Calculated properties

When the cobalt interstitial in monoclinic hafnium dioxide (space group P21/c) (overall spin moment 1 μB when the defect charge is +2, 2 μB when it is +1) is calculated with r²SCAN (remark: a lower electronic state was found; such values missed their lab check), the reorganisation energy λ for q = +2, starting at the q = +1 equilibrium geometry is 1.18 eV, the Huang–Rhys factor on the q = +2 potential energy surface, starting from the q = +1 structure is 24, the effective vibrational energy ħΩ of the charge +2 state along the +2/+1 configuration coordinate is 44 meV, the reorganisation energy λ for q = +1, starting at the q = +2 equilibrium geometry is 1.18 eV, the Huang–Rhys factor on the q = +1 potential energy surface, starting from the q = +2 structure is 26 and the effective vibrational energy ħΩ of the charge +1 state along the +2/+1 configuration coordinate is 40 meV.